Calculated properties

## CsYMnCl₆ (No. 149)
r2SCAN+U+rVV10 results
energy above the convex hull: 42 meV atom⁻¹
D_calc: 2.71 g/cm3

## CoPSe (No. 61)
DFT-r2SCAN results
energy spacing of the two uppermost valence bands: 0.05 eV

## C17H22O5S (P1)
r2SCAN+rVV10 results
C 2p orbital occupancy per atom: 2.7
barycentre of the filled part of the C 2p band referenced to the valence band edge E_v: -5.44 eV
H 1s orbital occupancy per atom: 0.7
barycentre of the filled part of the H 1s band referenced to the valence band edge E_v: -5.58 eV
O 2p orbital occupancy per atom: 4.4
barycentre of the filled part of the O 2p band referenced to the valence band edge E_v: -4.51 eV

## Y₂Pd₅Pt₅ (No. 47)
DFT-r2SCAN results
unscreened plasma frequency: 4.61 eV
root-mean-square Fermi velocity: 4.31 ×10⁵ m/s
λ × ρ_0: 11.3 ×10⁻¹⁶ Ω m²
ħω_p,min: 3.86 eV
ω_p,max: 5.23 eV
figure of merit ρλ along the optimal transport axis: 8.36 ×10⁻¹⁶ Ω m²

## BaSc(AsO₄)₂ (No. 12)
DFT-r2SCAN results
net spin moment: 0.08 Bohr magnetons per atom

## Ti3InN (Cmcm)
DFT-r2SCAN results
Ti 3d orbital occupancy per atom: 2.8
centre of gravity of the occupied Ti 3d states with respect to the Fermi energy: -1.86 eV
In 5s orbital occupancy per atom: 1.2
centre of gravity of the occupied In 5s states with respect to the Fermi energy: -6.25 eV
In 5p orbital occupancy per atom: 2.6
centre of gravity of the occupied In 5p states with respect to the Fermi energy: -2.47 eV

## RbLiPbO₂ (No. 12)
DFT-HSE06 results
calculated minimum vertical gap between the valence and conduction bands: 3.59 eV
bandgap calculated with spin–orbit coupling (SOC): 3.34 eV
calculated lowest direct bandgap including spin-orbit interaction: 3.56 eV

## double perovskite Ba₂HoTaO₆
DFT-HSE06 results
remark: 4f levels left out
calculated minimum vertical gap between the valence and conduction bands: 4.98 eV
bandgap calculated with spin–orbit coupling (SOC): 4.87 eV
calculated lowest direct bandgap including spin-orbit interaction: 4.87 eV

## Ti2NbTe (P4/mmm)
DFT-r2SCAN results
imaginary dielectric function ε_2 (interband only) at 3 eV: 17
imaginary dielectric function ε_2 (interband only) at 5 eV: 8.9

## Sc2IrCuGa4 (Amm2)
DFT-r2SCAN results
Sc 3d orbital occupancy per atom: 1.8
centre of gravity of the occupied Sc 3d states with respect to the Fermi energy: -2.06 eV
Ir 5d orbital occupancy per atom: 8.1
centre of gravity of the occupied Ir 5d states with respect to the Fermi energy: -2.92 eV
Cu 3d orbital occupancy per atom: 9.6
centre of gravity of the occupied Cu 3d states with respect to the Fermi energy: -3.69 eV

## YNbRh2Sb2 (Pmn21)
r2SCAN + spin-orbit coupling results
valence-band spin splitting: 0.00 meV
spin-splitting coefficient α_VB: 0.14 eV Å
SOC-induced conduction-band spin splitting: 51 meV
spin-splitting parameter α of the conduction band: 0.63 eV Å

## post-titanite CaGe₂O₅
r2SCAN + spin-orbit coupling results
bandgap (r2SCAN, SOC included): 3.78 eV

## La₄YN₅ (No. 79)
DFT-HSE06 results
calculated minimum vertical gap between the valence and conduction bands: 1.02 eV
bandgap calculated with spin–orbit coupling (SOC): 0.93 eV

## YCu₂Ge₂ (No. 139)
DFT-r2SCAN results
average net Bader charge per Y atom: 1.71 e
average net Bader charge per Cu atom: -0.16 e
average net Bader charge per Ge atom: -0.69 e

## Cs₅Br₄F (No. 79)
r2SCAN+rVV10 results
CBM effective mass: 0.40 m₀

## Ba₂Sr₄Bi₃F₂ (No. 139)
r2SCAN+rVV10 results
unsigned quadrupole coupling constant (QCC) of Sr: 27.7 MHz
maximum strontium nuclear quadrupole resonance (NQR) frequency: 4.60 MHz
electric field gradient V_zz at F: -1.86 ×10²¹ V/m²
EFG asymmetry (F): 0.00

## YBiCu₂O₂Se₂ (No. 99)
r2SCAN shifted to the HSE06 gap results
calculated absorption edge offset above E_g: 0.06 eV
direct-transition absorption onset at α = 10 × 10⁴ cm⁻¹: 2.58 eV
direct absorption coefficient at 589 nm: 3.8 per μm
ideal solar cell efficiency for a 0.5 μm thick absorber with direct absorption only: 30.1 %

## Mn₆RuPt (No. 123)
DFT-r2SCAN results
Mn 3d orbital occupancy per atom: 5.6
centre of gravity of the occupied Mn 3d states with respect to the Fermi energy: -3.28 eV
Ru 4d orbital occupancy per atom: 7.7
centre of gravity of the occupied Ru 4d states with respect to the Fermi energy: -2.34 eV
Pt 5d orbital occupancy per atom: 9.1
centre of gravity of the occupied Pt 5d states with respect to the Fermi energy: -4.07 eV

## La₂Pt₂Zn (No. 127)
DFT-r2SCAN results
La-5d N(E_F) per eV per La atom: 0.94
La-4f N(E_F) per eV per La atom: 0.10
Pt-5d N(E_F) per eV per Pt atom: 0.14
Zn-3d N(E_F) per eV per Zn atom: 0.005

## V4AuGaC2 (P-6m2)
DFT-r2SCAN results
imaginary dielectric function ε_2 (interband only) at 0.5 eV: 49
imaginary dielectric function ε_2 (interband only) at 0.75 eV: 50
imaginary dielectric function ε_2 (interband only) at 1 eV: 40
imaginary dielectric function ε_2 (interband only) at 1.25 eV: 32
imaginary dielectric function ε_2 (interband only) at 1.5 eV: 35
imaginary dielectric function ε_2 (interband only) at 2 eV: 26

## Sr₂InGaSe₅ (No. 36)
r2SCAN+rVV10 results
mean Sr Bader volume: 19.3 Å³
mean In Bader volume: 17.5 Å³
mean Ga Bader volume: 14.2 Å³
mean Se Bader volume: 33.1 Å³

## RbTl2AsBr6 (R-3)
r2SCAN+rVV10 results
unsigned quadrupole coupling constant (QCC) of Br: 204 MHz
maximum bromine nuclear quadrupole resonance (NQR) frequency: 103 MHz

## Sc2NiCu (P4/mmm)
DFT-r2SCAN results
Sc 3d orbital occupancy per atom: 2.0
centre of gravity of the occupied Sc 3d states with respect to the Fermi energy: -2.06 eV
Ni 3d orbital occupancy per atom: 8.9
centre of gravity of the occupied Ni 3d states with respect to the Fermi energy: -2.12 eV
Cu 3d orbital occupancy per atom: 9.7
centre of gravity of the occupied Cu 3d states with respect to the Fermi energy: -3.34 eV

## Mg₃Au₂Ga (No. 71)
DFT-r2SCAN results
hyperbolic bandwidth: 0.00 eV
absorptive part ε_2 of the interband dielectric function averaged from 800 to 2500 nm: 37